Simulation summary

crystal; symmetry; case; functional; remark; result
SrPdP; I41md; (100) surface plane, slab thickness = 10.5 Å; r2SCAN; -; "mean distance to the nearest neighbour 2.611 Å; distance between the film's outermost nuclei 8.720 Å; shortest distance between two atoms 2.324 Å"
Ti3Ge2; P4/mbm; (100) surface plane, slab thickness = 6.7 Å; r2SCAN; -; "mean distance to the nearest neighbour 2.597 Å; distance between the film's outermost nuclei 5.360 Å; shortest distance between two atoms 2.577 Å"
BaHg2; Imma; (110) surface, 6.5 Å film; r2SCAN; -; "mean distance to the nearest neighbour 3.203 Å; distance between the film's outermost nuclei 5.747 Å; shortest distance between two atoms 3.050 Å"
In3GaPAs3; P3m1; (11-20) surface plane, slab thickness = 10.5 Å; HSE06; -; "mean distance to the nearest neighbour 2.525 Å; distance between the film's outermost nuclei 9.080 Å; shortest distance between two atoms 2.411 Å"
Zn5STe4; Imm2; (100) surface, 6.3 Å film; HSE06; -; "mean distance to the nearest neighbour 2.493 Å; distance between the film's outermost nuclei 4.734 Å; shortest distance between two atoms 2.282 Å"
In2PAs; Cm; (010) surface plane, slab thickness = 8.5 Å; HSE06; -; "mean distance to the nearest neighbour 2.554 Å; distance between the film's outermost nuclei 7.012 Å; shortest distance between two atoms 2.519 Å"
Ag2PdSnF8; P-1; (110) surface, 3.7 Å film; r2SCAN; -; "mean distance to the nearest neighbour 2.050 Å; distance between the film's outermost nuclei 2.833 Å; shortest distance between two atoms 1.959 Å"
BaSrCl4; R-3m; (11-20) surface plane, slab thickness = 7.5 Å; HSE06; -; "mean distance to the nearest neighbour 2.998 Å; distance between the film's outermost nuclei 5.224 Å; shortest distance between two atoms 2.897 Å"
cadmium metastannate; P21/m; (010) surface plane, slab thickness = 8.1 Å; HSE06; -; "mean distance to the nearest neighbour 2.002 Å; distance between the film's outermost nuclei 7.176 Å; shortest distance between two atoms 1.919 Å"
Hf5MoRu4; P4/mmm; (110) surface, 4.5 Å film; r2SCAN; -; "mean distance to the nearest neighbour 2.616 Å; distance between the film's outermost nuclei 2.395 Å; shortest distance between two atoms 2.602 Å"
RhAsS; P213; (001) surface plane, slab thickness = 5.8 Å; HSE06; -; "mean distance to the nearest neighbour 2.273 Å; distance between the film's outermost nuclei 4.144 Å; shortest distance between two atoms 2.254 Å"
Ti4CrAlN2; P-6m2; (11-20) surface plane, slab thickness = 4.4 Å; r2SCAN; -; "mean distance to the nearest neighbour 2.103 Å; distance between the film's outermost nuclei 2.886 Å; shortest distance between two atoms 1.928 Å"
ScMoB2; Amm2; (010) surface plane, slab thickness = 6.5 Å; r2SCAN; -; "mean distance to the nearest neighbour 2.033 Å; distance between the film's outermost nuclei 4.981 Å; shortest distance between two atoms 1.721 Å"
Cd4ZnSe5; R3m; (11-20) surface plane, slab thickness = 4.2 Å; HSE06; -; "mean distance to the nearest neighbour 2.520 Å; distance between the film's outermost nuclei 2.628 Å; shortest distance between two atoms 2.383 Å"
Pt2Pd3Zn2; C2/m; (100) surface plane, slab thickness = 4.4 Å; r2SCAN; -; "mean distance to the nearest neighbour 2.625 Å; distance between the film's outermost nuclei 3.502 Å; shortest distance between two atoms 2.615 Å"
LaRhAgGa2; P4/nmm; (100) surface, 8.6 Å film; r2SCAN; -; "mean distance to the nearest neighbour 2.623 Å; distance between the film's outermost nuclei 7.319 Å; shortest distance between two atoms 2.442 Å"
SrMoNiP2; I-4m2; (100) surface plane, slab thickness = 5.8 Å; PBEsol; -; "mean distance to the nearest neighbour 2.450 Å; distance between the film's outermost nuclei 4.471 Å; shortest distance between two atoms 2.195 Å"
Ta2MoFe; Fm-3m; (110) surface plane, slab thickness = 8.8 Å; r2SCAN; -; "mean distance to the nearest neighbour 2.608 Å; distance between the film's outermost nuclei 6.611 Å; shortest distance between two atoms 2.516 Å"
CsCrSe2; R-3m; (11-20) surface plane, slab thickness = 3.9 Å; r2SCAN; -; "mean distance to the nearest neighbour 2.745 Å; distance between the film's outermost nuclei 3.142 Å; shortest distance between two atoms 2.433 Å"
SiGeO4; Cmmm; (010) surface plane, slab thickness = 12.3 Å; PBEsol; -; "mean distance to the nearest neighbour 1.797 Å; distance between the film's outermost nuclei 11.63 Å; shortest distance between two atoms 1.701 Å"
Ta8Ag; I4/mmm; (110) surface plane, slab thickness = 13.6 Å; r2SCAN; -; "mean distance to the nearest neighbour 2.813 Å; distance between the film's outermost nuclei 11.29 Å; shortest distance between two atoms 2.786 Å"
KGdTe4; P4/nbm; (100) surface plane, slab thickness = 6.7 Å; PBEsol; -; "mean distance to the nearest neighbour 2.964 Å; distance between the film's outermost nuclei 5.564 Å; shortest distance between two atoms 2.788 Å"
ZrMoWO8; Cm; -; PBEsol; doubtful; "mean distance to the nearest neighbour 1.810 Å; lattice constant c 6.343 Å; mean distance from W to its 4 nearest neighbours 1.803 Å"
Sc3Ru2NiSn3; -; (10-10)-oriented film, approximately 13 Å thick, indexed in the ordered unit cell, with Hf on the outermost Sc sites; PBEsol; -; "mean distance to the nearest neighbour 2.657 Å; height between the outermost atoms 11.03 Å; distance from a replaced site to the nearest atom of the rest of the film 2.566 Å"